HfSiO4 (I41/amd), Ru migration by the interstitial mechanism, path: the lowest for long-range travel along one line, charge +1 by DFT (r2SCAN) (remark: a change of spin could lower the barrier; the supercell may bias an open shell's anisotropy; not checked against measurements) → slope of the migration barrier with tensile biaxial strain in the (001) plane -100 meV/%, slope of the migration barrier with tensile strain under uniaxial stress along [100] -47 meV/%
wurtzite BeO (P63mc), Cr migration by the interstitial mechanism, path: the lowest for long-range travel within one plane, charge +3 by DFT (PBEsol) (remark: a rival form or path lies close; the supercell may bias an open shell's anisotropy; not checked against measurements) → slope of the migration barrier with tensile biaxial strain in the (001) plane 33 meV/%, slope of the migration barrier with tensile strain under uniaxial stress along [100] (minimum over orientations) -17 meV/%, slope of the migration barrier with tensile strain under uniaxial stress along [100] (maximum over orientations) 32 meV/%
o-hafnium oxide (Pca2<sub>1</sub>, orthorhombic), Cr hopping between interstitial positions, path: the lowest for long-range travel along one line, charge 0 by hybrid DFT (HSE06) (remark: a change of spin could lower the barrier; the supercell may bias an open shell's anisotropy; not checked against measurements) → slope of the migration barrier with tensile biaxial strain in the (001) plane -200 meV/%, slope of the migration barrier with tensile strain under uniaxial stress along [100] -134 meV/%
rutile germanium dioxide, Cr hopping between interstitial positions, path: the lowest for long-range travel along one line, charge +3 by DFT (PBEsol) (remark: a rival form or path lies close; the supercell may bias an open shell's anisotropy; not checked against measurements) → slope of the migration barrier with tensile biaxial strain in the (001) plane 85 meV/%, slope of the migration barrier with tensile strain under uniaxial stress along [100] (minimum over orientations) -105 meV/%, slope of the migration barrier with tensile strain under uniaxial stress along [100] (maximum over orientations) 148 meV/%